Calculated properties

wurtzite AlN with 25% Sc on the cation sublattice, (0001) thin film under -2% biaxial strain, one quasirandom Al36Sc12N48 supercell, monodomain state
functional: r2SCAN+rVV10
remark: not checked against measurements
piezoelectric constant e33: 1.66 C/m²
piezoelectric constant e31: -0.77 C/m²
piezoelectric constant e15: -0.42 C/m²
piezoelectric constant e31,f of a clamped film: -1.51 C/m²

gas-phase reaction Hf(CH3)2Cp2 + Si(NH2)4 → Hf(CH3)(NH2)Cp2 + Si(CH3)(NH2)3, second reactant: a molecular model of an amino group; surface modeled: silicon nitride
functional: r2SCAN-D4//ωB97X-D3(BJ)
remark: not checked against measurements; another of the model's groups binds in the highest saddle, which may lie too low
activation enthalpy at 298 K (from separated reactants, singlet path): 94.4 kJ/mol

a-SiO2 (4.1 OH/nm²), reaction Ru(tmm)(CO)3 → Ru(tmm)(CO)2* + CO (Ru(tmm)(CO)3 = tricarbonyl(trimethylenemethane)ruthenium) at a full inhibitor layer of tris(dimethylamino)(methyl)silane (bound by SiMe(NMe2)3 + H* → SiC5H15N2* + C2H7N; 1.4 per nm²), 1.45 nm² supercell
functional: rev-vdW-DF2//r2SCAN+rVV10
remark: not checked against measurements; one patch of a glass that a learned potential made; the slab has a lower form
transition-state energy (relative to the separated reactants): 1.43 eV
activation barrier (from the adsorbed state): 2.02 eV
shift of the transition-state energy by the inhibitor (inhibited less uninhibited surface, each at its best site): 0.34 eV
reaction energy (from the separated reactants to the adsorbed products): 1.40 eV
reaction energy (from the separated reactants to the separated products): 1.10 eV

AlHMe2 adsorbed on bare Cu(111), coverage 1.14 per nm², intact
functional: vdW-DF2
remark: the same calculation in r2SCAN+rVV10 missed its lab check; counts from the monomer, though the vapour can be largely dimers
adsorption energy (negative if bound): -0.78 eV